Computed values

We ran RPBE//r²SCAN+rVV10 on the reaction SiCl2(g) + H* → SiHCl2* (insertion in a surface bond) at a surface Ge atom on H-passivated Ge(110) (1.36 nm² cell) (remark: not checked against measurements) and found that its activation energy from the adsorbed state is 0.75 eV, its saddle-point energy relative to the separated reactants is 0.69 eV and its ΔE‡_rev is 1.87 eV.
When the etch step (*CH2)(*O)2SiF + H(g) → (*O)2SiF• + *CH3 (H• breaking the Si-C back bond, from the C side; CH2 in place of one of the site's O neighbours) on silanol-terminated alpha-cristobalite SiO₂ (101) surface, 4.9 OH nm⁻², all single silanols (1.63 nm² cell) is calculated with ωB97M-V//r²SCAN+rVV10 (remark: r2SCAN+rVV10 missed its lab check on barriers; semilocal DFT tends to lower or remove radicals' barriers), the activation energy from the adsorbed state is 1.45 eV, the transition-state energy vs. reactants at infinite separation is 1.50 eV and the E_a,overall (largest rise from any state to a later one) is 1.50 eV.
When the etch step (*Si)3Si• + CH3F(g) → (*Si)3SiF + CH3(g) (the dangling bond taking F from CH3F) on Si(111), with one F on each top Si atom (1.15 nm² cell) is calculated with r²SCAN+rVV10 (remark: this method missed its lab check on barriers; its electronic state is in doubt; semilocal DFT tends to lower or remove radicals' barriers), the activation energy from the adsorbed state is 0.53 eV, the transition-state energy vs. reactants at infinite separation is 0.24 eV, the reverse activation barrier relative to the adsorbed products is 1.31 eV and the max_(i<j) (E_j − E_i) along the reaction path, including desorption is 0.53 eV.
When the reaction SiH2(g) + H* → SiH3* (insertion in a surface bond) at a surface C atom on H-saturated 4H-SiC(0001̄) (0.98 nm² cell) is calculated with ωB97M-V//r²SCAN+rVV10 with a CCSD(T) cluster correction (remark: not checked against measurements), the activation energy from the adsorbed state is 0.60 eV and the ΔE‡_rev is 3.10 eV.
We ran r²SCAN+rVV10 on the reaction Mo(C6H6)2 → Mo(C6H6)* + C6H6 on Cu₂O(100) with 5.6 bridging OH per 100 Å² (model for the native oxide on copper) (1.43 nm² cell) (remark: this method missed its lab check on barriers; a higher saddle may lie on the way; a lower path may exist; an unconfirmed saddle; its electronic state is in doubt) and found that its activation barrier from the adsorbed state is 1.70 eV.
We ran rev-vdW-DF2//r²SCAN+rVV10 on the etch step *AlCl2 + *Cl → AlCl3(g) (the Al is an adatom, and takes Cl from the terrace) on RuAl(110) with a terrace Cl coverage of 1.0 nm⁻² (1.00 nm² cell) (remark: not checked against measurements; its electronic state is in doubt; r2SCAN+rVV10's magnetism here may be an artefact) and found that its kinetic barrier is 0.25 eV, its reverse activation barrier relative to the adsorbed products is 0.11 eV and its max_(i<j) (E_j − E_i) along the reaction path, including desorption is 2.40 eV.
We ran r²SCAN+rVV10 on the reaction Mo(PhEt)2 → C16H19Mo* + H* (by C-H scission; Mo(PhEt)2 = bis(ethylbenzene)molybdenum) at a full inhibitor layer of (dimethylamino)trimethylsilane (bound by SiMe3(NMe2) → SiC5H14N* + ½ H2; 2.0 per nm²) on clean (110) surface of molybdenum (1.54 nm² cell) (remark: not checked against measurements; an unconfirmed saddle) and found that its activation barrier from the adsorbed state is 1.26 eV.
We ran r²SCAN+rVV10 on the reaction GaMe3 → GaMe2* + Me* (GaMe3 = trimethylgallium) on bare TiN(100) (1.16 nm² cell) (remark: this method missed its lab check on barriers; the saddle may be that of another motion) and found that its activation barrier from the adsorbed state is 1.38 eV and its E_TS − E(separated reactants) is -0.20 eV.
We ran HSE06-D3(BJ)//r²SCAN+rVV10 on the reaction H* + H* → H2(g) (recombinative desorption) at two neighbouring top atoms (In-H and Ga-H) on H-covered GaN(0001) surface (H on three top atoms in four, 1.05 nm² cell) (remark: r2SCAN+rVV10 missed its lab check on barriers) and found that its ΔE‡ is 1.57 eV, its E_a,rev (from adsorbed products) is 0.14 eV and its ΔE‡_overall, largest rise from any state to a subsequent one, desorption step included is 1.67 eV.
When the reaction Hf(NMe2)4 → Hf(NMe2)3* + NMe2* (Hf(NMe2)4 = tetrakis(dimethylamido)hafnium) on m-ZrO₂(1̄11) hydroxylated with 4.5 bridging OH nm⁻² (1.33 nm² cell) is calculated with rev-vdW-DF2//r²SCAN+rVV10 (remark: r2SCAN+rVV10 missed its lab check on barriers; includes a rearrangement of the surface), the activation barrier from the adsorbed state is 1.18 eV.
We ran ωB97M-V//r²SCAN+rVV10 on the ligand transfer F* + Si(CH3)4 → CH3* + SiF(CH3)3, which hands CH3 to a top In atom (originally bonded to 6 F) on InF3(01-12) (1.17 nm² cell) (remark: r2SCAN+rVV10 missed its lab check on barriers; a lower path may exist) and found that its activation energy from the adsorbed state is 0.89 eV, its transition-state energy vs. reactants at infinite separation is 0.48 eV, its reverse activation barrier relative to the adsorbed products is 1.54 eV and its max_(i<j) (E_j − E_i) along the reaction path, including desorption is 1.03 eV.
We ran r²SCAN+rVV10 on the etch step (*N)3SiF + CHF3(g) → (*N)2SiF2 + *N(CHF2) (CHF3 breaking the Si-N back bond) on amorphous Si₃N₄ terminated with 4.3 F atoms and 4.3 NH groups per nm² (at the Si that starts bonded to F at 1.58, N at 1.73, N at 1.77 and N at 1.80 Å, whose 1.73 Å bond breaks, 1.16 nm² cell) (remark: this method missed its lab check on barriers; a lower path may exist; its edge-sharing tetrahedra may be unusually reactive; one patch of a glass that a learned potential made; one site of one small amorphous model; the surface is metastable, as it has a lower form) and found that its activation energy from the adsorbed state is 3.06 eV, its relative TS energy (separated reactants = 0) is 2.72 eV, its backward activation energy E_a,b is 2.13 eV and its overall activation barrier ΔE‡ (largest uphill difference between any state and a subsequent one) is 3.06 eV.